1. As4CsRu4Sr [P4/mmm]: DFT (PBEsol) formation enthalpy -0.53 eV/atom
2. Ag7Cl11Hg2 [C2/m]: DFT (r2SCAN) formation enthalpy -0.67 eV/atom
3. GaMnY [Amm2]: DFT (r2SCAN) D_calc 5.77 g/cm^3, atomization energy per atom 3.85 eV/atom, density of states at the Fermi level 0.283 per eV per atom
4. C2CsN4Y [R-3m]: hybrid DFT (HSE06) calculated VBM–CBM gap 4.04 eV
5. LuTe2Tl [R-3m]: r2SCAN+rVV10 formation enthalpy -1.15 eV/atom
6. TbB2C2 [P4/mbm]: DFT (PBE) bulk modulus K 179 GPa
7. CuRbTe3Ti [P21/m]: r2SCAN+rVV10 mean atomic volume 29.4 Å^3/atom
8. Fe2Mn4Si3 [Amm2]: DFT (r2SCAN) mean atomic volume 12.5 Å^3/atom
9. La2InSn2 [Pbam]: DFT (r2SCAN) net magnetic moment μ 0.00 μ_B/atom
10. Cl6O2S2 [C2/m]: DFT (r2SCAN) formation enthalpy -0.53 eV/atom
11. Al4Pt4Y [P63/mmc]: DFT (PBEsol) D_calc 10.62 g/cm^3, density of states at the Fermi level 0.37 per eV per atom
12. CrMn2P3Rb3 [Cmme]: r2SCAN+rVV10 largest atomic magnetic moment 3.86 Bohr magnetons, μ_0M 0.00 T, magnitude of the spin polarisation of the Fermi-level density of states 0.0 %, FM stabilisation energy against the most favourable competing order -334 meV per magnetic atom